Computed values

Crystal  Symmetry  Method  Result
C₁₇H₁₆O  P2₁, #4  r²SCAN+rVV10  m*_h,b 12 mₑ; m_h at 3° to the (001) plane normal 19 mₑ
RbNaSrBr₄  P2₁/m, #11  r²SCAN+rVV10  m*_h,b 0.69 mₑ; m_h at 12° to [001] 12 mₑ; effective mass of holes at 12° to the bc-plane normal 21 mₑ
K₃TlCr₂O₈  P3̄m1, #164  r2SCAN  basal-plane hole effective mass 3.1 mₑ; hole mass parallel to the c-axis 31 mₑ
Li₄CrO₅  C2/c, #15  r2SCAN  hole eff. mass (20° from a) 1.3 mₑ; m*_h,b 4.5 mₑ; m_h at 20° to the (001) plane normal 6.8 mₑ
Sr(OH)Cl·2H2O  P4/nmm  r²SCAN+rVV10  basal-plane hole effective mass 6.1 mₑ; hole mass parallel to the c-axis 38 mₑ
Zn2Sn2Sb3P  C2  r²SCAN+rVV10  hole eff. mass (18° from a) 0.11 mₑ; m*_h,b 0.32 mₑ; m_h at 18° to the (001) plane normal 1.4 mₑ
Hf₂FePtBi₂  I4̄2d, #122  r2SCAN  basal-plane hole effective mass 1.3 mₑ; hole mass parallel to the c-axis 5.7 mₑ
SiBCNH₃Cl₅  P2₁/m, #11  r²SCAN+rVV10  hole eff. mass (4° from a) 1.8 mₑ; m*_h,b 5.3 mₑ; m_h at 4° to the (001) plane normal 28 mₑ
Ba₂Pt(OH)₈  Pbca, #61  r2SCAN  hole effective mass along [100] 4.3 mₑ; m*_h,b 6.4 mₑ; hole mass parallel to the c-axis 14 mₑ
LaPaSe₄  P4/mmm, #123  r²SCAN+rVV10  basal-plane hole effective mass 0.32 mₑ; hole mass parallel to the c-axis 1.5 mₑ
Cs₂TcOBr₅  I4mm, #107  r²SCAN+rVV10  basal-plane hole effective mass 1.9 mₑ
CH5SeSBr3  P1  r²SCAN+rVV10  effective mass of holes at 3° to the bc-plane normal 0.13 mₑ; effective mass of holes at an angle of 2° to [011̄] 1.2 mₑ; effective mass of holes at an angle of 7° to [011] 8.0 mₑ
La6TiGe2S14  P3  r2SCAN  basal-plane hole effective mass 45 mₑ
KBaNpS₄  I4mm, #107  r²SCAN+rVV10  basal-plane hole effective mass 2.9 mₑ; hole mass parallel to the c-axis 20 mₑ
RbKIn₂Te₄  I422, #97  r²SCAN+rVV10  basal-plane hole effective mass 0.64 mₑ; hole mass parallel to the c-axis 1.1 mₑ
tungsten trioxide  P4̄2₁m, #113  r2SCAN  basal-plane hole effective mass 1.1 mₑ